First-principles data

Q: What does r2SCAN give for NbZrCAs [P-3m1, #164] (P-3m1 order with 15% unlike pairs) (remark: doubtful)?
A: The energy relative to the P-3m1 ordering with 10% unlike pairs is 28.39 meV atom⁻¹.